Calculated properties

* Ca$_{5}$LuGe$_{3}$ in Imm2, #44: PBEsol calculated band gap 0.0 eV
* KYZnTe$_{3}$ in Cmcm, #63: HSE06 calculated band gap 2.1 eV
* GaAlSbAs in I212121: HSE06 calculated band gap 1.4 eV
* ErCuOS in R$\bar{3}$m, #166: DD-r2SCANH (remark: 4f levels left out) calculated band gap 3.0 eV
* CuNbO$_{3}$ in C2/m, #12: HSE06 calculated band gap 2.2 eV [measured: band gap 2.0 eV (approximate value)]
* ThMo$_{6}$Se$_{8}$ in R$\bar{3}$, #148: HSE06 calculated band gap 1.2 eV
* TlBi$_{5}$B$_{10}$O$_{24}$ in Pm, #6: HSE06+D3 calculated band gap 3.2 eV
* NaP$_{3}$H$_{2}$ in Cc, #9: HSE06 calculated band gap 2.7 eV
* NiO$_{2}$ in Pnnm, #58: HSE06 calculated band gap 0.6 eV
* ThTaN$_{3}$ in Pnma, #62: TASK calculated band gap 1.2 eV
* ordered In$_{1.25}$Al$_{0.75}$Te$_{3}$ in P1, #1: r2SCAN+rVV10 calculated band gap 1.1 eV
* LaInO3 in R3c: HSE06 calculated band gap 4.4 eV
* Sr$_{2}$BiRhO$_{5}$ in Pnma, #62: HSE06 calculated band gap 0.8 eV
* CuInMo2O8 in P-1: r2SCAN calculated band gap 1.6 eV
* Sr$_{2}$Ni$_{2}$ScO$_{4}$Cl$_{2}$F in Cmcm, #63: TASK calculated band gap 2.0 eV
* BiAlO$_{3}$ in Pmc2$_{1}$, #26: HSE06 calculated band gap 3.6 eV